First-principles data

Crystal	Space group	System	Functional	Remark	Result
CoIr$_{2}$Ru	I-4m2, no. 119	neutral Ir vacancy (V$_{Ir}$) (site 1 of 2), 32-atom supercell, elemental reference states	MACE-MPA-0 (machine-learned potential)	-	energy of formation 2.63 eV
Cs3ClBr2	P-3m1	(10-10) surface, 17.4 Å film	DFT-LDA	doubtful: it includes the strain energy of another functional's geometry	surface formation energy 0.26 J m-2